{"formula": "gas-phase dissociative electron attachment e⁻ + AlMe2(iPr) → AlMe2 + iPr⁻", "xc": "CCSD(T)//ωB97X-D3(BJ)", "remark": "not checked against measurements", "thermodynamic energy threshold E_thr at 0 K [eV]": 3.33}
{"formula": "gas-phase dissociative electron attachment e⁻ + SiH2(OMe2) → SiH2⁻ + Me2O", "xc": "r²SCAN-D4//ωB97X-D3(BJ)", "remark": "not checked against measurements", "thermodynamic energy threshold E_thr at 0 K [eV]": -0.47}
{"formula": "gas-phase dissociative ionization e⁻ + Ir(acac)(chd) → Ir(acac)⁺ + chd + 2 e⁻", "case": "acac: acetylacetonato, chd: 1,3-cyclohexadiene", "xc": "PBE0-D3(BJ)//ωB97X-D3(BJ)", "remark": "not checked against measurements", "thermodynamic energy threshold E_thr at 0 K [eV]": 11.14}
{"formula": "Br⁺ fragment ion production via e⁻ + CCl2BrI → CCl2I + Br⁺ + 2e⁻ in the gas phase", "xc": "PBE0-D3(BJ)//ωB97X-D3(BJ)", "thermodynamic energy threshold E_thr at 0 K [eV]": 13.87}